Calculated properties

compound, space group, system, functional, remark, result
HCOOH(a) → CHOH(a) + O(a) on the Ru(0001) surface with a preadsorbed chlorine density of 5.9 atoms/nm², -, 1.02 nm² cell, optB88-vdW//rev-vdW-DF2, the same calculation in rev-vdW-DF2 missed its lab check on clean surfaces' barriers; an adsorbed state may be short-lived, transition-state energy relative to the separately adsorbed products 0.93 eV
rhombohedral LAO, R-3c, interstitial Ru atom, HSE06, a lower state may be missing; less sure for a partly filled d or f shell; r2SCAN misplaces the host's 4f levels; the host's gap may be too narrow; this method missed its lab check, (4+/3+) CTL above the VBM 0.74 eV; (4+/3+) CTL below the CBM 4.73 eV; (3+/2+) CTL above the VBM 1.19 eV; (3+/2+) CTL below the CBM 4.29 eV; (2+/1+) CTL above the VBM 1.94 eV; (2+/1+) CTL below the CBM 3.54 eV
HfSiO4 (hafnium silicate), I41/amd, "Cu dopant on a Hf site, charge -1, spin 1, about C2v symmetry, nucleus: Cu with 6 O at 1.99 to 2.18 Å, part of the defect and with the most spin", r2SCAN on HSE06 geometries, -, Voronoi atomic spin population ρ 1.034 electrons
reaction Ir(C2H4)2(Cp)* → Ir(C2H4)(Cp)* + C2H4* on Ir(211) precovered with 1.6 (Cp) per nm², -, 1.82 nm² cell, optB88-vdW//rev-vdW-DF2, "the same calculation in rev-vdW-DF2 missed its lab check on clean surfaces' barriers; an adsorbate's ring lies on the surface, and has nearly left its metal", "ETS − EIS, with the adsorbed reactant as initial state 0.56 eV"
TiC (titanium carbide), Fm-3m, "bound He–vacancy pair, with the vacancy on the Ti site,, He next to 5 Ti and 14 C, host C displaced off the lattice sites", RPBE on rescaled r2SCAN geometries, "not checked against measurements; the lone vacancy reconstructs, with host C displaced off the lattice sites", "binding energy Eb between the vacancy and the He interstitial (zero-point vibrations omitted, positive if binding is favourable) 2.83 eV; He–vacancy binding energy (relative to interstitial He, positive for attraction, with r2SCAN ZPE correction) 2.85 eV"
oxygen interstitial near the heterointerface of an amorphous Al2O3 film on amorphous InGa3Zn2O8, -, "1.9 Å into the amorphous InGa3Zn2O8 from interface 1, bonded to 2 Ga + 1 Zn at charge +1, bonded to 1 Ga + 1 In + 1 Zn at charge -2", HSE06, one site in one model; its depth differs with its charge; this method missed its lab check, "isotropic O-17 hyperfine coupling constant of the atom with the largest spin density, charge state -1 -62.7 MHz"
reaction AlH3(N(CH3)3)* → AlH3* + N(CH3)3* on Al-terminated θ-CuAl2(001) precovered with 2.2 hfac per nm², -, "1.83 nm² cell, hfac: hexafluoroacetylacetonate", harmonic transition-state theory on rev-vdW-DF2, "this method missed its lab check on clean surfaces' barriers; the layer has a lower arrangement that the search missed; the surface itself rearranges; counts from the reactant's rearranged layer; the search may have missed a lower arrangement of the layer; no saddle, and the path may rise further; may be too fast, as any rise to the separated fragments isn't counted", decadic logarithm of the reactive sticking coefficient at 300 °C in the absence of blocking by the layer 0.0
MoSi2 (molybdenum disilicide), I4/mmm, "bound Cl–vacancy pair, with the vacancy on the Si site,, Cl next to 5 Mo and 9 Si, including the vacancy's formation, Cl taken from HCl with release of H2, removed Si referred to the pure element", RPBE on rescaled r2SCAN geometries, not checked against measurements; vacancy energies converge slowly with the cell's size in this crystal, solution energy E_sol excluding zero-point energy 4.69 eV; impurity solution energy after r2SCAN zero-point correction 4.69 eV